- tetragonal MnPtC₂N₂ (space group #119): r²SCAN density 6.21 g/cm³, cohesive energy 5.53 eV/atom, states at Fermi level 0.028 per eV per atom
- LiBaYSe3 (space group P21/m): r2SCAN+rVV10 density 4.74 g/cm³, energy above competing phases 31 meV/atom, cohesive energy 4.82 eV/atom
- triclinic Hg₂CdO₆S (space group #2): GGA-PBE density 6.78 g/cm³, energy above competing phases -32 meV/atom, cohesive energy 3.26 eV/atom
- orthorhombic rubidium mercury telluride Rb₂HgTe₂ (space group #72): r2SCAN+rVV10 density 4.67 g/cm³, cohesive energy 2.32 eV/atom
- LiB3O5 (space group C2221): r²SCAN density 3.15 g/cm³, energy above competing phases 217 meV/atom, cohesive energy 6.19 eV/atom; vs experimental value: LiB3O5 (orthorhombic, Pna21): density = 2.48 g/cm³
- beta-AlNa₃H₆ (space group #225): r²SCAN density 1.49 g/cm³, energy above competing phases 34 meV/atom, cohesive energy 2.31 eV/atom; vs experimental value: AlNa3H6 (P21/c): density = 1.45 g/cm³
- Li4InF7 (space group F-43m): r²SCAN density 3.01 g/cm³, energy above competing phases 17 meV/atom, cohesive energy 4.28 eV/atom
- monoclinic VNbBr₂Cl₂ (space group #13): r2SCAN+U+rVV10 density 4.42 g/cm³, energy above competing phases 233 meV/atom
- monoclinic barium lead bromide BaPbBr₄ (space group #11): r2SCAN+rVV10 density 5.76 g/cm³, energy above competing phases 9 meV/atom, cohesive energy 3.67 eV/atom
- hexagonal Ta₄C₂PS₂ (space group #194): r2SCAN+rVV10 density 10.50 g/cm³, energy above competing phases -4 meV/atom, cohesive energy 7.50 eV/atom, states at Fermi level 0.26 per eV per atom
- SrPr2Sc2O7 (space group I4/mmm): r²SCAN density 5.64 g/cm³, energy above competing phases 49 meV/atom
- Tl2Cd2ICl5 (space group Imm2): r2SCAN+rVV10 density 5.44 g/cm³, energy above competing phases 51 meV/atom, cohesive energy 2.76 eV/atom